Fe3Al2Sn (P-3m1) by HSE -> cell volume per atom 14.5 Å³ per atom
Sn<sub>2</sub>RbCsO<sub>3</sub> (R-3m, no. 166), -2.4% biaxial strain in the (10-10) plane by r²SCAN -> softest optical mode frequency at q = 0 (negative if unstable) 54.77 cm-1